First-principles data

1. hcp samarium: r²SCAN total magnetic moment μ_tot excluding 4f electrons 0.00 μB per formula unit
2. YScNiPt (No. 216): r²SCAN electron occupation of the 4d subshell per yttrium atom 2.3, occupied Y 4d band centre relative to E_F -2.81 eV, electron occupation of the 3d subshell per scandium atom 1.8, occupied Sc 3d band centre relative to E_F -2.42 eV, electron occupation of the 3d subshell per nickel atom 8.9, occupied Ni 3d band centre relative to E_F -1.72 eV
3. C₁₀H₁₇N₃O₄ (No. 4): r2SCAN+rVV10 shifted to the HSE06 gap index of refraction along b at a wavelength of 589 nm 1.58, refractive index at 589 nm at 34° to the c axis 1.65, refractive index for 589 nm light polarised at an angle of 20° to the a-axis 1.68
4. La2Pt2Ga (C2/c): r²SCAN lanthanum electric field gradient (V_zz) 9.61 ×10²¹ V/m², η of the EFG at La 0.88, modulus of the lanthanum nuclear quadrupole coupling e²Qq/h 47.9 MHz, highest NQR transition frequency for La 9.40 MHz, gallium electric field gradient (V_zz) -1.15 ×10²¹ V/m², η of the EFG at Ga 0.62